interfacial Si at coincident Rh(111)/TiN(001), one impurity atom per 1.00 nm², near-coincidence match of 16:11 surface cells, in-plane rotation 4.3°, misfit accommodated by straining TiN 2.4% and -0.8% by r2SCAN meta-GGA (remark: not checked against measurements; an idealized interface, with no sites tried inside the TiN; the host has moments that may be an artifact) -> free-surface segregation energy of a substitutional solute in bulk rhodium, segregated to the TiN fracture surface (negative if bound) 2.23 eV